Calculated properties

| crystal | space group | method | result | experiment |
|---|---|---|---|---|
| GaGeS | No. 166 | optB86b-vdW | volumetric mass density 4.28 g cm⁻³; signed distance to the hull of all other phases (positive above) 50 meV per atom | - |
| Dy4InGa3O12 | No. 206 | r²SCAN | volumetric mass density 7.66 g cm⁻³; signed distance to the hull of all other phases (positive above) 13 meV per atom | - |
| KY2CuSe4 | No. 63 | r²SCAN+rVV10 | volumetric mass density 4.91 g cm⁻³; signed distance to the hull of all other phases (positive above) -16 meV per atom; cohesive energy 4.84 eV atom⁻¹ | - |
| zirconium monosulfide (ZrS) | No. 129 | r²SCAN+rVV10 | volumetric mass density 5.74 g cm⁻³; signed distance to the hull of all other phases (positive above) 199 meV per atom; cohesive energy 6.24 eV atom⁻¹; DOS(EF) 0.66 per eV per atom | - |
| ZnBe3Se4 | No. 121 | r²SCAN+rVV10 | volumetric mass density 4.61 g cm⁻³; signed distance to the hull of all other phases (positive above) 13 meV per atom; cohesive energy 3.91 eV atom⁻¹ | - |
| AgAl3 | No. 221 | r²SCAN+rVV10 | volumetric mass density 4.79 g cm⁻³; cohesive energy 3.52 eV atom⁻¹; DOS(EF) 0.318 per eV per atom | - |
| Ta2V4O9 | No. 165 | r²SCAN | volumetric mass density 7.17 g cm⁻³; signed distance to the hull of all other phases (positive above) 6 meV per atom; cohesive energy 6.71 eV atom⁻¹ | - |
| geikielite (magnesium titanate) | - | r²SCAN+U | volumetric mass density 3.89 g cm⁻³; signed distance to the hull of all other phases (positive above) -18 meV per atom | density 3.85 g/cm³ (hexagonal, 298 K) |
| KMo6Se2S10 | No. 2 | revTPSS | volumetric mass density 4.02 g cm⁻³; DOS(EF) 0.36 per eV per atom | - |
| magnesium dimolybdate (MgMo2O7) | No. 14 | r²SCAN | volumetric mass density 3.44 g cm⁻³; signed distance to the hull of all other phases (positive above) 6 meV per atom; cohesive energy 5.60 eV atom⁻¹ | - |
| LiNi8Si8Te8 | R-3m | r²SCAN | volumetric mass density 6.17 g cm⁻³; signed distance to the hull of all other phases (positive above) 99 meV per atom; cohesive energy 4.05 eV atom⁻¹; DOS(EF) 0.54 per eV per atom | - |
| Ti8P9 | No. 12 | r²SCAN | volumetric mass density 3.94 g cm⁻³; signed distance to the hull of all other phases (positive above) 82 meV per atom; cohesive energy 5.15 eV atom⁻¹; DOS(EF) 0.41 per eV per atom | - |
| Pd29Se4 | P-42m | r²SCAN+rVV10 | volumetric mass density 10.56 g cm⁻³; signed distance to the hull of all other phases (positive above) 41 meV per atom; cohesive energy 4.30 eV atom⁻¹; DOS(EF) 1.03 per eV per atom | - |
| Bi2MoO5Cl2 | No. 12 | r²SCAN+D4 | volumetric mass density 6.48 g cm⁻³ | - |
| PtAl7F24 | No. 2 | r²SCAN0 | volumetric mass density 4.05 g cm⁻³; signed distance to the hull of all other phases (positive above) 29 meV per atom | - |
| LaCoSi | No. 129 | r²SCAN | volumetric mass density 6.19 g cm⁻³; signed distance to the hull of all other phases (positive above) -69 meV per atom; cohesive energy 5.08 eV atom⁻¹; DOS(EF) 0.30 per eV per atom | - |
| Zr2CuN | No. 194 | r²SCAN | volumetric mass density 6.97 g cm⁻³; signed distance to the hull of all other phases (positive above) 202 meV per atom; cohesive energy 5.92 eV atom⁻¹; DOS(EF) 0.67 per eV per atom | - |
| NdTaO4 | Pbca | r²SCAN | volumetric mass density 7.28 g cm⁻³; signed distance to the hull of all other phases (positive above) 82 meV per atom | - |
| Zr3GaBiN2 | No. 11 | r²SCAN | volumetric mass density 8.23 g cm⁻³; signed distance to the hull of all other phases (positive above) 147 meV per atom; cohesive energy 5.72 eV atom⁻¹; DOS(EF) 0.36 per eV per atom | - |
| OsAsP | No. 61 | r²SCAN | volumetric mass density 9.94 g cm⁻³; signed distance to the hull of all other phases (positive above) 157 meV per atom; cohesive energy 5.05 eV atom⁻¹; DOS(EF) 0.46 per eV per atom | - |
| SrAu2F8 | No. 13 | r²SCAN+rVV10 | volumetric mass density 6.34 g cm⁻³; cohesive energy 3.59 eV atom⁻¹ | - |
| monoclinic lanthanum tantalate | No. 14 | r²SCAN | volumetric mass density 7.46 g cm⁻³; signed distance to the hull of all other phases (positive above) 96 meV per atom; cohesive energy 7.30 eV atom⁻¹ | - |
| Cs5Cd4As2Te2I3 | Pmmm | r²SCAN+rVV10 | volumetric mass density 5.22 g cm⁻³; signed distance to the hull of all other phases (positive above) 13 meV per atom; cohesive energy 2.61 eV atom⁻¹ | - |
| nickel digermanide (NiGe2) | No. 127 | r²SCAN | volumetric mass density 7.55 g cm⁻³; signed distance to the hull of all other phases (positive above) 74 meV per atom; cohesive energy 4.23 eV atom⁻¹; DOS(EF) 0.39 per eV per atom | - |